Simulation summary

At the r2SCAN+rVV10 level, Cu₃Sn (021) with a tantalum iridium telluride (001) overlayer shows a work of interfacial separation of 0.66 J m-2, a shortest interatomic distance across the interface of 2.56 Å and a junction contact potential of 0.11 eV.

According to r2SCAN+rVV10, TiPtGe (100) with an iridium (100) overlayer has a shortest interatomic distance across the interface of 2.44 Å and a dipole-induced potential shift at the interface of 1.36 eV.

At the r2SCAN+rVV10 with HSE06 band edges level, P42/mnm MgF2(110) on I41/amd ScVO4(100) shows a valence band offset (MgF₂ relative to ScVO₄) of -2.37 eV and a conduction band offset (MgF₂ relative to ScVO₄) of 3.12 eV.

According to r2SCAN+rVV10 with HSE06 band edges, AlGaAs₂ (100) [zincblende (110)] grown on aluminum arsenide (110) (remark: not checked against measurements) has a valence band offset (AlGaAs₂ relative to AlAs) of 0.33 eV and a conduction band offset (AlGaAs₂ relative to AlAs) of 0.10 eV.

At the HSE06 + SOC level, In0.125Al0.875As0.5P0.5/In0.1875Al0.8125P on In0.1875Al0.8125P(001) shows a conduction band offset (In₀.₁₈₇₅Al₀.₈₁₂₅P relative to In₀.₁₂₅Al₀.₈₇₅As₀.₅P₀.₅) of -0.028 eV, a valence band offset (In₀.₁₂₅Al₀.₈₇₅As₀.₅P₀.₅ relative to In₀.₁₈₇₅Al₀.₈₁₂₅P) of 0.344 eV, a calculated band gap Eg of In₀.₁₂₅Al₀.₈₇₅As₀.₅P₀.₅ of 1.920 eV and a calculated band gap Eg of In₀.₁₈₇₅Al₀.₈₁₂₅P of 2.236 eV.

At the r2SCAN with HSE06 band edges level, molybdenum sesquisulfide deposited on CdZnTe₂ (001) (remark: this method failed its lab check) shows a ΦBn of 0.61 eV and a ΦBp of 0.87 eV.

According to r2SCAN+rVV10, P42/mnm MoO2(101) on Pmc21 InGaN2(010) [wurtzite (10-10)] (remark: this method failed a lab check: work of separation) has a work of interfacial separation of 1.61 J m-2.

At the HSE06 + SOC level, GaSb/Zn0.9375Mg0.0625Te on GaSb(110) shows a valence band offset (GaSb relative to Zn₀.₉₃₇₅Mg₀.₀₆₂₅Te) of 0.852 eV, a calculated band gap Eg of GaSb of 0.593 eV and a calculated band gap Eg of Zn₀.₉₃₇₅Mg₀.₀₆₂₅Te of 1.993 eV.

According to DFT-r2SCAN, Zr_Ni at the NiSi(100)/Si(111) interface (1.3 × 10¹⁴ atoms per square centimeter) (remark: another sort of site lies lower; an idealized interface; this method failed its lab check) has a barrier height for electrons (ΦB,n) of 0.36 eV and a hole barrier height of 0.41 eV.

According to r2SCAN with HSE06 band edges, a crystalline HfZrC₂/hafnium oxide gate stack (remark: a learned potential made the glass; doubtful) has a ΦBp of 3.353 eV.

At the r2SCAN+rVV10 with HSE06 band edges level, tellurium (10-10) grown on tetragonal lead titanate (210) shows a valence band offset (Te relative to PbTiO₃) of 1.46 eV and a conduction band offset (Te relative to PbTiO₃) of -0.99 eV.

According to r2SCAN+rVV10, rhombohedral barium titanate (11-20) with a ZrIr₃ (110) overlayer (remark: this method failed a lab check: work of separation) has a work of interfacial separation of 1.95 J m-2.